With r2SCAN meta-GGA, we obtain for MgTaNbO6 (P-31c) a mean Bader basin volume V_Bader of Mg of 5.2 Å³, a mean Bader basin volume V_Bader of Ta of 8.9 Å³, a mean Bader basin volume V_Bader of Nb of 8.8 Å³ and a mean Bader basin volume V_Bader of O of 13.6 Å³.
Calculations on K2BaCdBi2 (Pmc21) with r2SCAN+rVV10 yield a mean Bader basin volume V_Bader of K of 24.9 Å³, a mean Bader basin volume V_Bader of Ba of 30.5 Å³, a mean Bader basin volume V_Bader of Cd of 29.5 Å³ and a mean Bader basin volume V_Bader of Bi of 55.9 Å³.
Calculations on SrZn(SeO4)2 (R-3) with r2SCAN meta-GGA yield a mean Bader basin volume V_Bader of Sr of 17.7 Å³, a mean Bader basin volume V_Bader of Zn of 8.7 Å³, a mean Bader basin volume V_Bader of Se of 8.0 Å³ and a mean Bader basin volume V_Bader of O of 13.9 Å³.
Calculations on Na2CaS3 (P-1) with r2SCAN meta-GGA yield a mean Bader basin volume V_Bader of Na of 10.2 Å³, a mean Bader basin volume V_Bader of Ca of 13.8 Å³ and a mean Bader basin volume V_Bader of S of 35.7 Å³.
With r2SCAN meta-GGA, we obtain for Yb (Im-3m) a mean Bader basin volume V_Bader of Yb of 33.7 Å³.
With r2SCAN meta-GGA, we obtain for YSc3 (Pmmn) a mean Bader basin volume V_Bader of Y of 25.1 Å³ and a mean Bader basin volume V_Bader of Sc of 26.9 Å³.
With r2SCAN meta-GGA, we obtain for rock-salt CrN (Fm-3m) a mean Bader basin volume V_Bader of Cr of 7.6 Å³ and a mean Bader basin volume V_Bader of N of 10.2 Å³.
Calculations on AmSbO4 (P2_1/c) with r2SCAN meta-GGA yield a mean Bader basin volume V_Bader of Am of 17.4 Å³, a mean Bader basin volume V_Bader of Sb of 9.1 Å³ and a mean Bader basin volume V_Bader of O of 13.2 Å³.
Calculations on Mg2InSn (P4/mmm) with r2SCAN meta-GGA yield a mean Bader basin volume V_Bader of Mg of 8.0 Å³, a mean Bader basin volume V_Bader of In of 35.8 Å³ and a mean Bader basin volume V_Bader of Sn of 40.4 Å³.
Calculations on Ba4Ga3Si20 (Pm-3n) with r2SCAN meta-GGA yield a mean Bader basin volume V_Bader of Ba of 26.1 Å³, a mean Bader basin volume V_Bader of Ga of 18.8 Å³ and a mean Bader basin volume V_Bader of Si of 20.3 Å³.
Calculations on W5Si3 (I4/mcm) with r2SCAN meta-GGA yield a mean Bader basin volume V_Bader of W of 15.0 Å³ and a mean Bader basin volume V_Bader of Si of 13.1 Å³.
Calculations on Zr3Ni (Pnma) with r2SCAN meta-GGA yield a mean Bader basin volume V_Bader of Zr of 19.8 Å³ and a mean Bader basin volume V_Bader of Ni of 21.3 Å³.